derived from AFQMC on cohesion (with the RPA's size correction) predicts that GaAsSe (Pm) has a correlation part of the cohesive energy of 1.71 eV per atom.
derived from AFQMC on cohesion (with the RPA's size correction) gives Ag2ZnSnS4 (I-42m) a correlation part of the cohesive energy of 1.52 eV per atom.
derived from AFQMC on cohesion (with the RPA's size correction) gives MoAgAsS (P3m1) a correlation part of the cohesive energy of 3.52 eV per atom.
derived from AFQMC on cohesion (with the RPA's size correction) gives triclinic ordered AuGe<sub>0.5</sub>Si<sub>0.5</sub>P (#1) a correlation part of the cohesive energy of 2.30 eV per atom.
derived from AFQMC on cohesion (with the RPA's size correction) gives Rb2Mg3GeP4 (C222) a correlation part of the cohesive energy of 1.40 eV per atom.
derived from AFQMC on cohesion (with the RPA's size correction) predicts that ZnMoO4 (P2/c) has a correlation part of the cohesive energy of 2.83 eV per atom.
derived from AFQMC on cohesion (with the RPA's size correction) gives trigonal Bi<sub>2</sub>SnO<sub>6</sub> (#149) a correlation part of the cohesive energy of 2.54 eV per atom.
derived from AFQMC on cohesion (with the RPA's size correction) predicts that rhombohedral KMoAsS (#160) has a correlation part of the cohesive energy of 3.25 eV per atom.
derived from AFQMC on cohesion (with the RPA's size correction) gives orthorhombic LiCd<sub>2</sub>AuS<sub>4</sub> (#65) a correlation part of the cohesive energy of 1.54 eV per atom.
derived from AFQMC on cohesion (with the RPA's size correction) gives kesterite CZSiS (#82) a correlation part of the cohesive energy of 1.74 eV per atom.
derived from AFQMC on cohesion (with the RPA's size correction) gives orthorhombic Cu<sub>2</sub>SiS<sub>3</sub> (#44) a correlation part of the cohesive energy of 1.95 eV per atom.
derived from AFQMC on cohesion (with the RPA's size correction) predicts that BaPoO3 (R3c) has a correlation part of the cohesive energy of 2.44 eV per atom.